Cl at an interstitial site in a-In$_{2}$O$_{3}$, at a site where it rests at charge -1 as a chloride ion, with Cl bonded to In at 2.62 Å, In at 2.68 Å, In at 2.88 Å, Fermi level at the conduction band minimum, against ½Cl2 by r2SCAN meta-GGA (remark: a learned potential made the glass; not checked against measurements; one site in one model; a lower form exists; includes a lasting rearrangement of the glass) => charged-state formation energy (q = -1) -0.37 eV
CH3O adsorbed on Ir(100) by rev-vdW-DF2 (remark: this method missed its lab check) => formation energy E$_{f}$ with respect to gaseous CH$_{4}$, H$_{2}$O and H$_{2}$ 0.59 eV
Si on Hf's site near the interface of Hf0.5Zr0.5O2/SiO2 on Si(001), 0.7 Å into the amorphous Hf0.5Zr0.5O2 from interface 2, the first interface of SiO2 with Hf0.5Zr0.5O2, at a site bonded to 6 O, Fermi level at the VBM of Si, against Si and hcp Hf by r2SCAN meta-GGA (remark: one site in one model; not converged with the cell's size; not checked against measurements) => ΔH$_{f}$ (q = 0) 2.55 eV
SiHI$_{2}$ on IrSi(011) (axes b < a < c), Si termination, precovered with 8.3 I per nm², 1.57 nm² cell by optB88-vdW//rev-vdW-DF2 (remark: the same calculation in rev-vdW-DF2 missed its lab check on clean surfaces; the layer rearranges into a higher form than its reference, and a lower one may exist; an adsorbed state may be short-lived) => formation energy E$_{f}$ with respect to gaseous HI, SiH$_{4}$ and H$_{2}$ -0.60 eV, ΔΔE_ads vs. clean surface (positive = weaker binding) 2.78 eV
interstitial-type Ga defect near the boundary of non-crystalline Al$_{2}$O$_{3}$ on non-crystalline InGaZn$_{4}$O$_{7}$, 4.7 Å into the amorphous Al2O3 from interface 1, bonded to 5 O at charge +3, bonded to 1 Al + 2 O at charge +1, Fermi level at the VBM of amorphous InGaZn4O7, against α-Ga by HISS (remark: one site in one model; not converged with the cell's size; a hybrid's energy for a metal is a doubtful reference; not checked against measurements) => ΔH$_{f}$ (q = +3) -9.21 eV, ΔH$_{f}$ (q = +2) -4.81 eV
Ti on Hf's site near the interface of monoclinic HfO2(001) on amorphous SiO2, 0.8 Å into the monoclinic HfO2 from interface 2, at a site bonded to 7 O, Fermi level at the VBM of monoclinic HfO2, against hcp Ti and hcp Hf by HSE06 hybrid DFT (remark: one site in one model; a lower electronic state wasn't relaxed; a hybrid's energy for a metal is a doubtful reference; not checked against measurements) => ΔH$_{f}$ (q = -2) 12.19 eV
OH(ads) on Rh(111) with an initial acetylacetonate coverage of 1.3 per nm², 1.57 nm² cell, acac: acetylacetonate by optB88-vdW//rev-vdW-DF2 (remark: the same calculation in rev-vdW-DF2 missed its lab check on clean surfaces) => formation energy referenced to gas-phase H$_{2}$O and H$_{2}$ -0.19 eV
silicon vacancy close to the Si(001)/Si$_{4}$O$_{5}$N$_{2}$ interface, 3.3 Å into the Si from interface 2, at a site bonded to 4 Si, Fermi level at the VBM of Si, against Si by r2SCAN meta-GGA (remark: one site in one model; includes a wider rearrangement of the stack; the carrier is trapped on other atoms nearby; its rebonding leaves an atom further out short of a bond; not converged with the cell's size; a broken-symmetry spin state; not checked against measurements) => ΔH$_{f}$ (q = 0) 2.74 eV, ΔH$_{f}$ (q = -1) 3.59 eV